Calculated properties

Calculations on Mg2Ti2C (P-3m1) with DFT-PBEsol yield a phonon-limited resistivity at 300 K of 17 μΩ cm.
Calculations on KBi2 (Fd-3m) with DFT-PBEsol yield a phonon-limited resistivity at 300 K of 27 μΩ cm.